| Compound | Space group | Method | Remark | Result |
|---|---|---|---|---|
| MgPtZn | Cmcm | r2SCAN | - | elastic constant (C11) 208 GPa; elastic constant (C12) 78.9 GPa; elastic constant (C13) 96.2 GPa; elastic constant (C22) 114 GPa; elastic constant (C23) 62.7 GPa; elastic constant (C33) 171 GPa |
| La8Rh5Cu | I-4 | r2SCAN | - | elastic constant (C11) 88.7 GPa; elastic constant (C12) 38.4 GPa; elastic constant (C13) 42.7 GPa; elastic constant (C33) 90.8 GPa; elastic constant (C44) 11.3 GPa; elastic constant (C66) 10.1 GPa |
| tetragonal ZrOS | P4/nmm | r2SCAN | - | elastic constant (C11) 295 GPa; elastic constant (C12) 135 GPa; elastic constant (C13) 117 GPa; elastic constant (C33) 286 GPa; elastic constant (C44) 95.9 GPa; elastic constant (C66) 108 GPa |
| C$_7$H$_5$Cl$_2$O$_2$Re | P2$_1$/m | r²SCAN+rVV10 | - | elastic constant (C46) 0.4 GPa |
| NaSO$_2$ | P2/c | r2SCAN | elastically unstable | elastic constant (C44) 1.2 GPa; elastic constant (C55) 26.6 GPa; elastic constant (C66) -8.7 GPa; elastic constant (C15) -8.1 GPa; elastic constant (C25) -3.9 GPa; elastic constant (C35) -17.1 GPa |
| La2AlP3 | C2/c | r2SCAN | - | elastic constant (C11) 88.2 GPa; elastic constant (C12) 46.3 GPa; elastic constant (C13) 46.7 GPa; elastic constant (C22) 141 GPa; elastic constant (C23) 50.1 GPa; elastic constant (C33) 145 GPa |
| Ti$_4$Fe$_2$Ga$_5$ | P2/m | r2SCAN | - | elastic constant (C44) 77.3 GPa; elastic constant (C55) 59.7 GPa; elastic constant (C66) 90.5 GPa; elastic constant (C15) -22.5 GPa; elastic constant (C25) 2.9 GPa; elastic constant (C35) 11.2 GPa |
| SrMgPd$_2$ | R-3m | r2SCAN | - | elastic constant (C11) 97.0 GPa; elastic constant (C12) 36.1 GPa; elastic constant (C13) 23.7 GPa; elastic constant (C33) 69.5 GPa; elastic constant (C44) 18.2 GPa; elastic constant (C14) 0.0 GPa |
| CrB-type SrGe | Cmcm | r2SCAN | - | elastic constant (C44) 27.5 GPa; elastic constant (C55) 44.8 GPa; elastic constant (C66) 26.5 GPa |
| Sr$_5$Ag$_2$ | C2/c | r2SCAN | - | elastic constant (C44) 11.2 GPa; elastic constant (C55) 11.3 GPa; elastic constant (C66) 2.3 GPa; elastic constant (C15) -1.3 GPa; elastic constant (C25) -1.0 GPa; elastic constant (C35) 0.1 GPa |
| Fe2Co3Al | Cmmm | r2SCAN | - | elastic constant (C44) 158 GPa; elastic constant (C55) 160 GPa; elastic constant (C66) 82.2 GPa |
| BaGeO$_3$ | P-1 | r2SCAN | - | elastic constant (C44) 24.1 GPa; elastic constant (C55) 34.8 GPa; elastic constant (C66) 11.1 GPa; elastic constant (C14) -3.3 GPa; elastic constant (C15) 0.0 GPa; elastic constant (C16) 0.8 GPa |
| ErRhB$_4$ | Pbam | r2SCAN | - | elastic constant (C44) 122 GPa; elastic constant (C55) 134 GPa; elastic constant (C66) 213 GPa |
| MnCrV$_4$O$_{12}$ | P1 | r²SCAN+U | - | elastic constant (C44) 27.9 GPa; elastic constant (C55) 33.9 GPa; elastic constant (C66) 33.0 GPa; elastic constant (C14) 0.0 GPa; elastic constant (C15) -1.4 GPa; elastic constant (C16) 4.0 GPa |
| BaAg2SiTe2S2 | C2 | r²SCAN+rVV10 | - | elastic constant (C11) 67.2 GPa; elastic constant (C12) 27.7 GPa; elastic constant (C13) 33.0 GPa; elastic constant (C22) 45.9 GPa; elastic constant (C23) 38.2 GPa; elastic constant (C33) 66.5 GPa |
| Ba8Bi4H2O | I4/mmm | r²SCAN+rVV10 | - | elastic constant (C11) 66.8 GPa; elastic constant (C12) 20.0 GPa; elastic constant (C13) 16.5 GPa; elastic constant (C33) 69.5 GPa; elastic constant (C44) 16.8 GPa; elastic constant (C66) 26.6 GPa |